At the PBEsol ΔSCF on r²SCAN+rVV10 geometries level, a C atom (in C4H10AlO; bonded to 3 H and C; one of 2 alike) of the adsorbed product of the step AlMe2(OiPr) → AlMe(OiPr)* + Me* on bare (111)-oriented copper surface (surface coverage 1.14 nm⁻²) (remark: not checked against measurements; the product may have lower forms) shows a core-level C 1s binding-energy shift (relative to C bonded to 3 H and C in gaseous AlMe2(OiPr), after adding the adsorbate-free surface's work function) of -0.79 eV.